Compound & Space group & Case & Functional & Result \\
\hline
PbB2GeO6 & R-3 & - & SevenNet-0 (machine-learned potential) & bulk modulus 116 GPa \\
Al$_3$As$_7$Ga$_4$ & R3m & - & DFT-PBEsol & electron effective mass 0.06 electron masses \\
Ag2MgHgAs2S6 & P1 & -0.75% uniaxial strain along [100] & mBJ & electron effective mass 0.67 electron masses \\
MoW & Cmm2 & - & DFT (LDA) & volume 15.2 Å³ per atom \\